formula, system, method, remark, layer-resolved density of states at E_F for cation layer 7 [per eV per cation], layer-resolved density of states at E_F for cation layer 8 [per eV per cation]
a shorted capacitor of polar (Pca21) Hf0.5Zr0.5O2 (001) between Rh(110) electrodes, "8 cation planes thick, ordered alloy, fcc Rh strained to fit the film, abrupt single-domain model, polarization counted from cubic fluorite, planes counted from the interface that the polarization points away from", r2SCAN+rVV10, not checked against measurements, 0.0049, 0.085
(001)-oriented polar orthorhombic Hf0.5Zr0.5O2 (space group Pca2_1) between short-circuited (110)-oriented tungsten electrodes, "8 cation planes thick, ordered alloy, bcc W strained to fit the film, abrupt single-domain model, polarization counted from cubic fluorite, with 1/2 N added for each outermost cation at its top interface, polarized away from the top interface, planes counted from the interface that the polarization points away from", r2SCAN+rVV10, not checked against measurements, 0.0079, 0.20